DFT results

| compound | space group | case | functional | remark | ionisation energy [eV] |
|---|---|---|---|---|---|
| W2S3Se | P2/m | 2D slab, 2 layers thick | LDA | - | 5.1 |
| trirutile MgTa2O6 | - | (001) surface plane, film thickness 18.5 Å | HSE06@PBE | - | 8.8 |
| diamond cubic Si | Fd-3m | (001) surface plane, slab thickness 10.9 Å, H-passivated | vdW-DF-cx | - | 5.1 |
| SrLi4CTe | R3m | (11-20) surface plane, film thickness 4.3 Å | PBEsol | doubtful: the cells may differ in a second way, such as a distortion that only some of them made, so their differences needn't come from the stated change | 3.0 |